1. orthorhombic ZnGa₂SnN₄(110) surface (#36): r2SCAN specific surface energy 1.4 J m⁻²
2. monoclinic Y₆Hf₁₂Ga₄N₉(001) surface (#12): r2SCAN specific surface energy 1.2 J m⁻²
3. orthorhombic VNiB₃(131) surface (#63): r2SCAN specific surface energy 2.1 J m⁻²
4. orthorhombic Ba₃Al₁₂S₂₀(010) surface (#31): r2SCAN specific surface energy 0.6 J m⁻²
5. Ba3SnS5 (P4/ncc), (111) surface: r2SCAN specific surface energy 0.5 J m⁻²
6. rhombohedral RbFe(CO₃)(SeO₃) (#146), (101̄4) facet: r²SCAN+U+rVV10 specific surface energy 0.5 J m⁻²
7. monoclinic GdYGaHf₃N₃(201̄) surface (#12): r2SCAN specific surface energy 1.9 J m⁻²
8. rhombohedral Ti₃Os₅Ge₂(0001) surface (#166): r2SCAN (remark: may be polar) specific surface energy 2.8 J m⁻²
9. orthorhombic SrNi₂Al₃(530) surface (#63), no spin: r2SCAN specific surface energy 1.3 J m⁻²
10. hexagonal MoTeSe(101̄5) surface (#187): r²SCAN+rVV10 (remark: may be polar) specific surface energy 0.9 J m⁻²
11. trigonal Ag₄CdAl₃(011̄1) surface (#156): PBEsol specific surface energy 0.9 J m⁻²
12. CuV2O6 (P-1), (101) surface: r2SCAN specific surface energy 0.5 J m⁻²
13. monoclinic LiCd₂AlSiP₄(011) surface (#5): r2SCAN specific surface energy 0.8 J m⁻²
14. tetragonal Mn₃FeZnAl₃(103) surface (#99): r2SCAN specific surface energy 1.7 J m⁻²
15. trigonal NaTi₂N₃(0001) surface (#164): r2SCAN (remark: may be polar) specific surface energy 2.4 J m⁻²
16. KCuSe2 (P4/mbm), (401) surface: r2SCAN (remark: perhaps lowered by a distortion) specific surface energy 0.3 J m⁻²
17. trigonal K₇AgV₈Te₈O₄₈(101̄1) surface (#147): r2SCAN specific surface energy 0.4 J m⁻²
18. rhombohedral KTiO(OH)₃(112̄0) surface (#146): r2SCAN specific surface energy 0.2 J m⁻²
19. monoclinic LiSrCaAlO₄(100) surface (#4): r²SCAN+rVV10 specific surface energy 0.9 J m⁻²
20. orthorhombic TlIn₂F₇(001) surface (#44): r²SCAN+rVV10 specific surface energy 0.5 J m⁻²
21. tetragonal ZnAlSiN₃(107) surface (#122): r²SCAN+rVV10 (remark: may be polar) specific surface energy 2.9 J m⁻²
22. cubic Os₄HgSb₁₂(310) surface (#204): r2SCAN specific surface energy 0.8 J m⁻²
23. monoclinic RbGa₄O(OH)₃F₈(201̄) surface (#8): r2SCAN specific surface energy 0.6 J m⁻²
24. trigonal Ni₃CuGa₆(101̄0) surface (#156), no spin: r2SCAN specific surface energy 1.4 J m⁻²